Compound & System & Method & Remark & Minimum log10 ratio of the uptake rate on Cu(111) to that on Si$_3$N$_4$ at 150 °C & Upper limit of the common logarithm of the uptake rate on Cu(111) divided by that on Si$_3$N$_4$, 150 °C \\
\hline
bare Cu(111) vs. amorphous Si$_3$N$_4$ (4.3 nm⁻² NH$_2$, 4.3 nm⁻² NH) & initial uptake of bis(acetylacetonato)dioxomolybdenum with no inhibitor, precursor pressure at the surface 10 Pa & transition-state theory on rev-vdW-DF2//r²SCAN+rVV10 (no better than guessing on published processes) & this method missed its lab check on sticking probabilities; first steps on ideal surfaces, not a film's selectivity; one patch of a glass that a learned potential made; the limits are for a further step that takes 1 s or no time; the slab has a lower form; this approach missed its lab check on selectivity; uptake on Cu(111) may be too high; uptake on Si3N4 may be too low & 1.4 & 3.0 \\